Simulation summary

When the (11-20) surface of rhombohedral Bi [R-3m] (6.9 Å film) is calculated with PBEsol+D3(BJ) (remark: doubtful: it includes the strain energy of another functional's geometry), the E_surf is 0.73 J/m². When Bi (phase not stated) is measured, the mean surface energy is 0.55 J/m² (523 K). When the (11-20) surface of MoRu [P-6m2] (8.2 Å film) is calculated with GGA-PBEsol, the E_surf is 2.95 J/m².